DFT results

| formula | case | theory | remark | isotropic hyperfine constant a of iron-57 [MHz] | axial component T of the ⁵⁷Fe hyperfine tensor (A∥ = a_iso + 2T) [MHz] |
|---|---|---|---|---|---|
| monoclinic Ga2O3 | (C_{O}–Fe_{Ga}) defect complex, charge +3, spin 2, on the Ga site with 6 O at a mean 2.00 Å and the O site with 3 Ga at a mean 1.87 Å, about Cs symmetry, nucleus: Fe with 3 O at 1.97 to 2.15 Å and 1 C at 2.49 Å, part of the defect and with the most spin | r2SCAN on HSE06 geometries | transition-metal guests' couplings missed their lab check; the orbital term is left out, and may be large | -4.58 | 5.58 |